First-principles data

Ti2ScLiO6 (Pmc21, #26), magnesium replacing lithium (Mg_Li), sublattice concentration 1/4 / HISS / theoretical widest gap near the Fermi level 4.474 eV / theoretical gap between filled and empty levels 0.494 eV / net spin moment of the cell 1 μB / largest spin moment on one atom 0.354 μB
La2PbO5 (Pbam) / HSE / volume 14.0 Å³ per atom
CoSr2O2Cl2 (I4/mmm, #139), iron replacing cobalt (Fe_Co), sublattice concentration 1/5 / r²SCAN (remark: doubtful: the run may have ended in a false, metastable or unconverged electronic or spin state) / density of states within about 0.4 eV of the Fermi level 0.196 states/eV per atom / spin polarisation near the Fermi level -72.85 %
MoWS2Te2 (P2/m, #10), freestanding sheet, 1L / HSE06+D3 (remark: doubtful) / ionization energy 4.76 eV
Nb2Se3, antimony replacing niobium (Sb_Nb) (site 1 of 2) in a sheet, sublattice concentration 1/14 / optB88-vdW (remark: doubtful: the average over energy may be far from the value at the Fermi level itself, and can even change the other way) / density of states within about 0.4 eV of the Fermi level 0.456 states/eV per atom
Ti2Se3 (P-31c, #163) / GFN1-xTB (tight binding) (remark: doubtful: it relaxed to a cell whose proportions differ from the given one's by over 8%) / density of states within about 0.4 eV of the Fermi level 2.765 states/eV per atom
GaNiLa (P63/mmc, #194), neutral missing gallium atom (v_Ga), 24-atom simulation cell / GGA-PBEsol / density of states within about 0.4 eV of the Fermi level 0.892 states/eV per atom
Sn2NbS6 (P-31m, #162), freestanding sheet, 1L / PBEsol+DMFT / largest lasting moment of a d shell in the paramagnet 0.202 μB / largest instantaneous moment of a d shell 1.654 μB / mass enhancement of the quasiparticles 1.122